First-principles data

compound & space group & functional & remark & result \\
\hline
LuAu$_4$Sn & P6/mmm & PET-OMat-S (machine-learned potential) & - & elastic constant C$_{44}$ 8.24 GPa; polycrystalline Poisson's ratio ν (Hill average) 0.444; polycrystalline longitudinal elastic wave velocity v$_l$ 2.655 km s⁻¹; transverse sound velocity v$_t$ of the polycrystalline aggregate 0.844 km s⁻¹; Debye characteristic temperature from elastic data 104.2 K \\
FrBaF$_3$ & R3c & B3LYP+SOC & - & elastic constant C$_{44}$ 12.13 GPa; max. Γ phonon freq. (computed cell) 363.9 1/cm; polycrystalline Poisson's ratio ν (Hill average) 0.331; polycrystalline longitudinal elastic wave velocity v$_l$ 2.920 km s⁻¹; transverse sound velocity v$_t$ of the polycrystalline aggregate 1.466 km s⁻¹; Debye characteristic temperature from elastic data 164.1 K \\
ordered In$_{0.2}$Ga$_{0.8}$As$_{0.4}$Sb$_{0.6}$ & R3m & PET-OMat-S (machine-learned potential) & - & elastic constant C$_{44}$ 25.04 GPa; polycrystalline Poisson's ratio ν (Hill average) 0.250; calculated Vickers hardness (empirical relation) 4.274 GPa; polycrystalline longitudinal elastic wave velocity v$_l$ 4.018 km s⁻¹; transverse sound velocity v$_t$ of the polycrystalline aggregate 2.319 km s⁻¹; Debye characteristic temperature from elastic data 250.4 K \\
SrPb$_2$SnO & P4/mmm & MACE-MPA-0 (machine-learned potential) & - & elastic constant C$_{44}$ 20.61 GPa; polycrystalline Poisson's ratio ν (Hill average) 0.319; polycrystalline longitudinal elastic wave velocity v$_l$ 3.185 km s⁻¹; transverse sound velocity v$_t$ of the polycrystalline aggregate 1.642 km s⁻¹; Debye characteristic temperature from elastic data 185.1 K \\
CaMgSi & F-43m & PBEsol & - & elastic constant C$_{44}$ 26.04 GPa; polycrystalline Poisson's ratio ν (Hill average) 0.221; polycrystalline longitudinal elastic wave velocity v$_l$ 6.544 km s⁻¹; transverse sound velocity v$_t$ of the polycrystalline aggregate 3.914 km s⁻¹; Debye characteristic temperature from elastic data 441.8 K \\
scheelite LuVO$_4$ & - & PET-OMAD-S (machine-learned potential) & - & elastic constant C$_{44}$ 46.55 GPa; polycrystalline Poisson's ratio ν (Hill average) 0.308; polycrystalline longitudinal elastic wave velocity v$_l$ 4.998 km s⁻¹; transverse sound velocity v$_t$ of the polycrystalline aggregate 2.634 km s⁻¹; Debye characteristic temperature from elastic data 390.6 K \\
ordered MgSi$_{0.5}$Ge$_{0.5}$P$_2$ & I-4 & PET-OMat-S (machine-learned potential) & - & elastic constant C$_{44}$ 47.38 GPa; polycrystalline Poisson's ratio ν (Hill average) 0.289; polycrystalline longitudinal elastic wave velocity v$_l$ 6.526 km s⁻¹; transverse sound velocity v$_t$ of the polycrystalline aggregate 3.553 km s⁻¹; Debye characteristic temperature from elastic data 421.8 K \\
LiLa$_2$AuO$_2$Se$_2$ & P-4m2 & MACE-MPA-0 (machine-learned potential) & - & elastic constant C$_{44}$ 8.72 GPa; polycrystalline Poisson's ratio ν (Hill average) 0.364; polycrystalline longitudinal elastic wave velocity v$_l$ 3.647 km s⁻¹; transverse sound velocity v$_t$ of the polycrystalline aggregate 1.685 km s⁻¹; Debye characteristic temperature from elastic data 210.2 K \\
MoAl$_3$ & P6$_3$/mmc & EAM (force field) & doubtful: the cell is unstable against strain in DFT & elastic constant C$_{44}$ 13.20 GPa; polycrystalline Poisson's ratio ν (Hill average) 0.346; polycrystalline longitudinal elastic wave velocity v$_l$ 4.792 km s⁻¹; transverse sound velocity v$_t$ of the polycrystalline aggregate 2.326 km s⁻¹; Debye characteristic temperature from elastic data 301.2 K \\
In2Al2AsSb3 & P3m1 & PET-MAD-S 1.6+D3(BJ) (machine-learned potential) & - & elastic constant C$_{44}$ 18.99 GPa; polycrystalline Poisson's ratio ν (Hill average) 0.298; calculated Vickers hardness (empirical relation) 3.633 GPa; polycrystalline longitudinal elastic wave velocity v$_l$ 4.087 km s⁻¹; transverse sound velocity v$_t$ of the polycrystalline aggregate 2.192 km s⁻¹; Debye characteristic temperature from elastic data 234.5 K \\
ordered Hg$_{0.5}$Cd$_{0.5}$S$_{0.5}$Te$_{0.5}$ & P3m1 & PET-OMAD-S (machine-learned potential) & - & elastic constant C$_{44}$ 3.60 GPa; polycrystalline Poisson's ratio ν (Hill average) 0.431; polycrystalline longitudinal elastic wave velocity v$_l$ 2.918 km s⁻¹; transverse sound velocity v$_t$ of the polycrystalline aggregate 1.018 km s⁻¹; Debye characteristic temperature from elastic data 111.5 K \\
Cd6S3Se2Te & P3m1 & MACE-MPA-0 (machine-learned potential) & - & elastic constant C$_{44}$ 12.04 GPa; polycrystalline Poisson's ratio ν (Hill average) 0.354; polycrystalline longitudinal elastic wave velocity v$_l$ 3.471 km s⁻¹; transverse sound velocity v$_t$ of the polycrystalline aggregate 1.651 km s⁻¹; Debye characteristic temperature from elastic data 179.3 K \\
La$_2$O$_2$Te & P-3m1 & SevenNet-l3i5 (machine-learned potential) & - & elastic constant C$_{44}$ 37.33 GPa; polycrystalline Poisson's ratio ν (Hill average) 0.288; polycrystalline longitudinal elastic wave velocity v$_l$ 4.203 km s⁻¹; transverse sound velocity v$_t$ of the polycrystalline aggregate 2.293 km s⁻¹; Debye characteristic temperature from elastic data 268.4 K \\
ordered Cd$_{0.625}$Hg$_{0.125}$Zn$_{0.25}$Te & P3m1 & PET-OMAD-S (machine-learned potential) & - & elastic constant C$_{44}$ 12.70 GPa; polycrystalline Poisson's ratio ν (Hill average) 0.340; polycrystalline longitudinal elastic wave velocity v$_l$ 3.184 km s⁻¹; transverse sound velocity v$_t$ of the polycrystalline aggregate 1.567 km s⁻¹; Debye characteristic temperature from elastic data 163.8 K \\
NaTlS & P3m1 & PET-OMat-S (machine-learned potential) & - & elastic constant C$_{44}$ 0.53 GPa; polycrystalline Poisson's ratio ν (Hill average) 0.343; polycrystalline longitudinal elastic wave velocity v$_l$ 1.585 km s⁻¹; transverse sound velocity v$_t$ of the polycrystalline aggregate 0.774 km s⁻¹; Debye characteristic temperature from elastic data 84.27 K \\
Nb$_2$Co$_2$GaSb & I-42d & PET-OMat-S (machine-learned potential) & - & elastic constant C$_{44}$ 68.10 GPa; polycrystalline Poisson's ratio ν (Hill average) 0.293; polycrystalline longitudinal elastic wave velocity v$_l$ 5.713 km s⁻¹; transverse sound velocity v$_t$ of the polycrystalline aggregate 3.090 km s⁻¹; Debye characteristic temperature from elastic data 401.3 K \\
GaAl7N4As4 & R3m & PET-OMAD-S (machine-learned potential) & - & elastic constant C$_{44}$ 14.21 GPa; polycrystalline Poisson's ratio ν (Hill average) 0.385; calculated Vickers hardness (empirical relation) 3.763 GPa; polycrystalline longitudinal elastic wave velocity v$_l$ 5.774 km s⁻¹; transverse sound velocity v$_t$ of the polycrystalline aggregate 2.494 km s⁻¹; Debye characteristic temperature from elastic data 333.5 K \\
MgTiRhAl & F-43m & PBEsol & - & elastic constant C$_{44}$ 104.0 GPa; polycrystalline Poisson's ratio ν (Hill average) 0.300; polycrystalline longitudinal elastic wave velocity v$_l$ 6.341 km s⁻¹; transverse sound velocity v$_t$ of the polycrystalline aggregate 3.390 km s⁻¹; Debye characteristic temperature from elastic data 458.0 K \\
Sr2Ir & Fm-3m & r2SCAN & - & elastic constant C$_{44}$ 9.70 GPa; polycrystalline Poisson's ratio ν (Hill average) 0.316; polycrystalline longitudinal elastic wave velocity v$_l$ 3.163 km s⁻¹; transverse sound velocity v$_t$ of the polycrystalline aggregate 1.642 km s⁻¹; Debye characteristic temperature from elastic data 173.3 K \\
Ru$_3$Ge$_2$ & P-3m1 & PET-MAD-S 1.6 (machine-learned potential) & - & elastic constant C$_{44}$ 51.59 GPa; polycrystalline Poisson's ratio ν (Hill average) 0.360; polycrystalline longitudinal elastic wave velocity v$_l$ 4.926 km s⁻¹; transverse sound velocity v$_t$ of the polycrystalline aggregate 2.303 km s⁻¹; Debye characteristic temperature from elastic data 312.8 K \\
Ga$_4$Al$_2$AsSb$_5$ & P3m1 & PBEsol & - & elastic constant C$_{44}$ 27.44 GPa; polycrystalline Poisson's ratio ν (Hill average) 0.263; calculated Vickers hardness (empirical relation) 4.600 GPa; polycrystalline longitudinal elastic wave velocity v$_l$ 4.325 km s⁻¹; transverse sound velocity v$_t$ of the polycrystalline aggregate 2.453 km s⁻¹; Debye characteristic temperature from elastic data 268.1 K \\
NaYSSe & R3m & MACE-MPA-0 (machine-learned potential) & - & elastic constant C$_{44}$ 17.62 GPa; polycrystalline Poisson's ratio ν (Hill average) 0.236; polycrystalline longitudinal elastic wave velocity v$_l$ 4.322 km s⁻¹; transverse sound velocity v$_t$ of the polycrystalline aggregate 2.540 km s⁻¹; Debye characteristic temperature from elastic data 287.7 K \\
RbMgInBr$_6$ & P312 & PET-OMAD-S (machine-learned potential) & - & elastic constant C$_{44}$ 5.69 GPa; polycrystalline Poisson's ratio ν (Hill average) 0.304; polycrystalline longitudinal elastic wave velocity v$_l$ 2.585 km s⁻¹; transverse sound velocity v$_t$ of the polycrystalline aggregate 1.373 km s⁻¹; Debye characteristic temperature from elastic data 139.6 K \\
BaSe$_2$S & P-42$_1$m & PET-OMat-S (machine-learned potential) & - & elastic constant C$_{44}$ 14.54 GPa; polycrystalline Poisson's ratio ν (Hill average) 0.298; polycrystalline longitudinal elastic wave velocity v$_l$ 3.216 km s⁻¹; transverse sound velocity v$_t$ of the polycrystalline aggregate 1.726 km s⁻¹; Debye characteristic temperature from elastic data 186.8 K \\